Simulation summary

Compound; Space group; Functional; Result
monoclinic indium antimonate (InSbO4); P21/c; r²SCAN; "quadrupole coupling size (Sb) 86.9 MHz; highest NQR line (Sb) 25.5 MHz"
rhombohedral SrIn2As2O7; R32; r²SCAN; "quadrupole coupling size (In) 159 MHz; highest NQR line (In) 26.6 MHz; field gradient Vzz (As) -24.5 ×10²¹ V/m²; field gradient's asymmetry (As) 0.00; quadrupole coupling size (As) 185 MHz; highest NQR line (As) 92.3 MHz"
tetragonal Sc3Ru2Zn; P4/mmm; r²SCAN; "quadrupole coupling size (Zn) 5.52 MHz; highest NQR line (Zn) 1.66 MHz"
orthorhombic LaCuAsP; Imm2; r²SCAN; "quadrupole coupling size (Cu) 6.34 MHz; highest NQR line (Cu) 3.22 MHz; field gradient Vzz (As) 23.7 ×10²¹ V/m²; field gradient's asymmetry (As) 0.59; quadrupole coupling size (As) 178 MHz; highest NQR line (As) 94.0 MHz"
monoclinic ZrTa2Nb6; C2/m; r²SCAN; "quadrupole coupling size (Ta) 475 MHz; highest NQR line (Ta) 99.8 MHz"
orthorhombic NaScP2S6; Fdd2; r²SCAN; "quadrupole coupling size (Sc) 1.88 MHz; highest NQR line (Sc) 0.382 MHz; field gradient Vzz (P) -0.46 ×10²¹ V/m²; field gradient's asymmetry (P) 0.43"
(ClO2)BF4; Cc; r²SCAN+rVV10; "quadrupole coupling size (Cl) 38.5 MHz; highest NQR line (Cl) 19.4 MHz"
CaMnOS; Pnma; r²SCAN; "quadrupole coupling size (Mn) 55.8 MHz; highest NQR line (Mn) 16.0 MHz; field gradient Vzz (O) 2.38 ×10²¹ V/m²; field gradient's asymmetry (O) 0.69; quadrupole coupling size (O) 1.47 MHz; highest NQR line (O) 0.410 MHz"
trigonal BiInV2O8; P-3m1; r²SCAN; "quadrupole coupling size (In) 151 MHz; highest NQR line (In) 25.1 MHz; field gradient Vzz (V) 1.23 ×10²¹ V/m²; field gradient's asymmetry (V) 0.00; quadrupole coupling size (V) 1.55 MHz; highest NQR line (V) 0.332 MHz"
Na2Mg2US6; C2/m; r²SCAN; "quadrupole coupling size (Mg) 1.17 MHz; highest NQR line (Mg) 0.347 MHz; field gradient Vzz (U) 4.37 ×10²¹ V/m²; field gradient's asymmetry (U) 0.10"
ZrTiZnN; Cmcm; r²SCAN; "quadrupole coupling size (Ti) 14.8 MHz; highest NQR line (Ti) 3.04 MHz; field gradient Vzz (Zn) 4.63 ×10²¹ V/m²; field gradient's asymmetry (Zn) 0.13; quadrupole coupling size (Zn) 13.7 MHz; highest NQR line (Zn) 4.08 MHz"
orthorhombic Cu2MgO4; Cmcm; r²SCAN; "quadrupole coupling size (Mg) 11.4 MHz; highest NQR line (Mg) 3.31 MHz"
tetragonal CaBiO2At; I4mm; r²SCAN; "quadrupole coupling size (Bi) 166 MHz; highest NQR line (Bi) 27.7 MHz; field gradient Vzz (O) 7.89 ×10²¹ V/m²; field gradient's asymmetry (O) 0.71; quadrupole coupling size (O) 4.88 MHz; highest NQR line (O) 1.36 MHz"
triclinic ZnIn2Se3S; P1; r²SCAN+rVV10; "quadrupole coupling size (S) 14.9 MHz; highest NQR line (S) 7.62 MHz"
rhombohedral Sc4ZrAl2; R-3m; r²SCAN; "quadrupole coupling size (Al) 2.49 MHz; highest NQR line (Al) 0.747 MHz"
monoclinic La6GeBi2Te3; C2/m; r²SCAN+rVV10; "quadrupole coupling size (Bi) 43.7 MHz; highest NQR line (Bi) 7.26 MHz"
monoclinic ZnCrF5; P21/c; r²SCAN+U; "quadrupole coupling size (Cr) 9.90 MHz; highest NQR line (Cr) 5.03 MHz"
Cs2GaNpBr6; C2/m; r²SCAN+U; "quadrupole coupling size (Ga) 1.62 MHz; highest NQR line (Ga) 0.846 MHz"
tetragonal Ba2InGa4Sn3; P-4m2; r²SCAN; "quadrupole coupling size (In) 161 MHz; highest NQR line (In) 26.9 MHz"
orthorhombic Ag4BrCl2F; Pmn21; r²SCAN+rVV10; "quadrupole coupling size (Cl) 13.7 MHz; highest NQR line (Cl) 7.70 MHz; field gradient Vzz (F) -3.75 ×10²¹ V/m²; field gradient's asymmetry (F) 0.80"
tetragonal Y5AlGe2; I4/mcm; r²SCAN; "quadrupole coupling size (Ge) 22.1 MHz; highest NQR line (Ge) 3.50 MHz"
tetragonal CoGaAlS4; P4122; r²SCAN; "quadrupole coupling size (Ga) 6.00 MHz; highest NQR line (Ga) 3.43 MHz; field gradient Vzz (Al) -0.166 ×10²¹ V/m²; field gradient's asymmetry (Al) 0.38; quadrupole coupling size (Al) 0.589 MHz; highest NQR line (Al) 0.172 MHz"
monoclinic RbNaMnCl4; P21/m; r²SCAN+U+rVV10; "quadrupole coupling size (Na) 1.51 MHz; highest NQR line (Na) 0.760 MHz; field gradient Vzz (Mn) 2.15 ×10²¹ V/m²; field gradient's asymmetry (Mn) 0.88; quadrupole coupling size (Mn) 17.1 MHz; highest NQR line (Mn) 4.62 MHz"
orthorhombic Sc2CoCuIn4; Amm2; r²SCAN; "quadrupole coupling size (Cu) 14.1 MHz; highest NQR line (Cu) 7.35 MHz"